Calculated properties

Formula, System, Method, Remark, Energy relative to the polar o-phase (Pca2_1) [meV per formula unit]
P42/nmc tetragonal Hf0.5Zr0.5O2 containing 6.25% magnesium and 12.5% tantalum on the metal sites, "fully relaxed, single Hf13Zr13Ta4Mg2O64 SQS", HSE06 on r²SCAN+rVV10 geometries, "the same calculation in r2SCAN+rVV10 missed its lab check; the tetragonal cell is distorted, and is tetragonal only on average", 38.7